## amorphous Ga2O3, Ga atom (neighbours O at 1.86, 1.96, 1.97, 1.97 and 2.01 Å; nearest metal Ga at 3.04 Å; 4.2 Å from the defect) at an O vacancy holding one H (charge 0; as H on metal; the missing O was bonded to 4 Ga; nearest metals Ga at 1.7 Å, Ga at 2.2 Å, Ga at 2.2 Å, Ga at 2.3 Å and Ga at 3.4 Å)
r2SCAN results
remark: a learned potential made the glass; this form is never the stable one in HSE06
integrated s spin density within the atom's PAW sphere: 0.005 electrons
p-projected spin density integrated over the atomic PAW sphere: 0.003 electrons
d-projected spin population within the atomic PAW sphere: 0.001 electrons

## 4H-SiC in P63mc, Al on Si's site next to Si on C's site, on the quasi-cubic site of C and the quasi-cubic site of Si, net spin 1 μB at charge 0 and 0 μB at charge -1
HISS results
remark: the pair isn't bound at some charges; such values missed their lab check
E_em^vert (e⁻ capture, initial q = 0): 1.46 eV
vertical photoionization energy for electron emission from charge state -1: 2.42 eV
vertical emission energy for radiative hole capture at charge state -1: 1.26 eV
vertical optical ionization energy, hole to the valence band, initial charge state 0: 2.22 eV